Calculations on the recoil ejection of O from the surface of pristine Al(110) after an uptake of 17.8 O atoms nm⁻² (kick along the outward normal to the O atom, which has 2 O-Al bonds to the surface and is outermost, 0.90 nm² cell at 0 K, one trajectory after a recoil of 10.77 eV) with r²SCAN molecular dynamics yield a kinetic energy of the O along the normal (at 4.84 fs) of 9.11 eV, a kinetic energy of the O along the normal (at 10.46 fs) of 5.75 eV, a kinetic energy of the O along the normal (at 16.51 fs) of 3.11 eV, a kinetic energy of the O along the normal (at 26.49 fs) of 1.78 eV, a kinetic energy of the O along the normal (at 39.3 fs) of 1.08 eV and a kinetic energy of the O along the normal (at 55.28 fs) of 0.72 eV. With r²SCAN molecular dynamics, we obtain for the recoil ejection of O from the surface of bare hexagonal La2O3(0001) (kick along the outward normal to the O atom, which has 3 O-La bonds to the surface and is outermost, 1.20 nm² cell at 0 K, one trajectory after a recoil of 10.56 eV) a kinetic energy of the O along the normal (at 4.83 fs) of 9.86 eV, a kinetic energy of the O along the normal (at 9.97 fs) of 7.97 eV, a kinetic energy of the O along the normal (at 14.81 fs) of 6.04 eV, a kinetic energy of the O along the normal (at 21.71 fs) of 4.03 eV, a kinetic energy of the O along the normal (at 30.02 fs) of 3.00 eV and a kinetic energy of the O along the normal (at 37.79 fs) of 2.49 eV. With r²SCAN molecular dynamics, we obtain for the recoil ejection of O from the surface of pristine Ru(10-10) after an uptake of 8.7 O atoms nm⁻² (kick along the outward normal to the O atom, which has 3 O-Ru bonds to the surface and is outermost, 0.92 nm² cell at 0 K, one trajectory after a recoil of 6.022 eV) a kinetic energy of the O along the normal (at 6.59 fs) of 4.50 eV, a kinetic energy of the O along the normal (at 14.89 fs) of 2.44 eV, a kinetic energy of the O along the normal (at 25.74 fs) of 1.31 eV, a kinetic energy of the O along the normal (at 39.44 fs) of 0.68 eV and a kinetic energy of the O along the normal (at 61.82 fs) of 0.35 eV.